TlZnCrF6 (space group P312, trigonal); r²SCAN+U; m_e* (∥ ab) 2.8 m0; m_e*[001] 2.1 m0
BaCuScS3 (space group Cmcm); r2SCAN; a-axis electron effective mass 0.41 m0; electron effective mass along the b axis 1.2 m0; m_e*[001] 1.2 m0